Simulation summary

With AM05, we obtain for MgZn2O3 (space group Imm2) a V/N of 11.9 Å^3/atom.
Calculations on ZrTi2GeO8 (space group Pmmm) with r2SCAN yield a V/N of 10.8 Å^3/atom.